The (11-20) surface of Mn2ZnC (R3m) (5.6 Å film) was studied in PBEsol, where its density of states N(E) averaged over approximately EF ± 0.2 eV equals 0.480 states/eV per atom, its spin polarization around the Fermi energy equals 6.23 % and its maximum local spin moment equals 2.439 Bohr magnetons. Within PBEsol, Ga₂TiHf₂ (P4/mbm, #127) is found to have a density of states N(E) averaged over approximately EF ± 0.2 eV of 1.083 states/eV per atom, a spin polarization around the Fermi energy of -4.64 %, a GH of 82.35 GPa, a VRH Young's modulus of 204.3 GPa, an elastic constant C11 of 233.3 GPa and an elastic constant C12 of 71.93 GPa. Rh₃Zr₃Hf₂ (Immm, #71) was studied in MS-PBEl, where its density of states N(E) averaged over approximately EF ± 0.2 eV equals 0.870 states/eV per atom. Within HISS, the (111) surface plane of Sc₆Mg₂N (Fm3̄m, #225) (d_slab = 5.2 Å) is found to have a density of states N(E) averaged over approximately EF ± 0.2 eV of 0.818 states/eV per atom. Within r2SCAN+D4, Cu₂AgMg (I4̄m2, #119) is found to have a density of states N(E) averaged over approximately EF ± 0.2 eV of 0.285 states/eV per atom and a mean Fermi velocity ⟨vF⟩ of 11.86 10⁵ m/s. Within HISS, a (010) film of Zr2PtGe (about 8 Å thick (on the ordered crystal's own axes), with Ag for the outermost Pt) is found to have a density of states N(E) averaged over approximately EF ± 0.2 eV of 0.697 states/eV per atom. ordered Hf₀.₅Ti₀.₅Ag (P4mm, #99) was studied in r2SCAN-L, where its density of states N(E) averaged over approximately EF ± 0.2 eV equals 0.590 states/eV per atom and its mean Fermi velocity ⟨vF⟩ equals 3.865 10⁵ m/s. The (100) surface of Zr2Rh2In (P4/mbm) (3.7 Å film) was studied in HSE06, where its density of states N(E) averaged over approximately EF ± 0.2 eV equals 0.704 states/eV per atom. Within rev-vdW-DF2, the (110) surface plane of ordered SrMg₀.₅Zn₀.₅ (P4/mmm, #123) (d_slab = 13.7 Å) is found to have a density of states N(E) averaged over approximately EF ± 0.2 eV of 0.808 states/eV per atom. Within HISS, the (110) surface of Co3Pt4Cu (P4/mmm) (3.8 Å film) (remark: doubtful: the cells may be in different spin or electronic states, so their differences needn't come from the stated change) is found to have a density of states N(E) averaged over approximately EF ± 0.2 eV of 0.296 states/eV per atom, a spin polarization around the Fermi energy of -43.21 % and a maximum local spin moment of 2.651 Bohr magnetons. A thin (100)-oriented layer of AgPdF₄ (t_film ≈ 11 Å, surface ∥ parent {110}_tet) was studied in HSE06, where its density of states N(E) averaged over approximately EF ± 0.2 eV equals 0.117 states/eV per atom. The (101̄1) surface plane of SnFe₃Ge (R3̄m, #166) (d_slab = 17.0 Å) was studied in PBEsol, where its density of states N(E) averaged over approximately EF ± 0.2 eV equals 0.686 states/eV per atom, its spin polarization around the Fermi energy equals -2.20 % and its maximum local spin moment equals 2.183 Bohr magnetons. Within HSEsol, the (0001) surface plane of D024 Pt₃Ti (d_slab = 15.7 Å) is found to have a density of states N(E) averaged over approximately EF ± 0.2 eV of 0.376 states/eV per atom. Within HSE06, the (001) surface of Ti5O2 (C2/c) (13.4 Å film) is found to have a density of states N(E) averaged over approximately EF ± 0.2 eV of 0.367 states/eV per atom. A thin (010)-oriented layer of lead(IV) oxide (~15 Å thick, outermost O replaced by Se) was studied in r²SCAN, where its density of states N(E) averaged over approximately EF ± 0.2 eV equals 0.116 states/eV per atom. Within r²SCAN, a thin (112̄0)-oriented layer of ZrLiSe₂ (thickness ≈ 11 Å) is found to have a density of states N(E) averaged over approximately EF ± 0.2 eV of 0.312 states/eV per atom.